Ca2(PF6)2ClF [P-1, no. 2]
functional: r²SCAN
calculated least direct gap: 6.51 eV

Os3IrB4 [Pmm2]
functional: r²SCAN
volume: 10.4 Å³/atom

Tl3SbO3 [P21/c, no. 14]
functional: r2SCAN+rVV10
magnetic moment: 0.00 μB/atom

Li2PdO2 [Immm, no. 71], (010) slab
functional: r²SCAN
surface energy: 0.74 J/m2

Sr in Al6Ga30N36
functional: VASP (PBE+U)
level above the valence edge: 1.084 eV
log10 of the hole capture coefficient: -7.60 cm³/s
DLTS peak temperature: 503 K
radiative electron capture coefficient: 0.113 10⁻¹³ cm³/s

WOs3B4 [Fmm2, no. 42]
functional: r²SCAN
magnetic moment: 0.00 μB/atom

NaAlGe2O6 clinopyroxene
functional: r²SCAN
magnetic moment: 0.00 μB/atom

AsClF4 [Imm2, no. 44]
functional: r2SCAN+rVV10
density-of-states mass of the electrons: 1.07 mₑ
electron mass in the lightest direction: 0.79 mₑ
electron mass in the heaviest direction: 1.46 mₑ
electrons' distance to the next band at their edge: 4.17 eV
density-of-states mass of the holes: 27.36 mₑ
hole mass in the lightest direction: 17.61 mₑ

LiB2PS2 [I-4m2, no. 119]
functional: r2SCAN+rVV10
bulk modulus: 96 GPa

Th2Ru2In [P4/mbm]
functional: r²SCAN
magnetic moment: 0.00 μB/atom

10^20.65 cm⁻³ Nb-doped WSe2 from growth at 1100 °C and anion share 0.6
functional: HSE06 defect energies in mass action
remark: in holes, at the solubility limit
log10 of the doping limit per cm³: 21.03

BaPt2Ge2 [I4/mmm, no. 139]
functional: r²SCAN
magnetic moment: 0.00 μB/atom